[optB88-vdW] As1 Au2 P1 Sr2 (11-20) surface (space group #187), 4.4 Å film: VBM depth below vacuum = 3.85 eV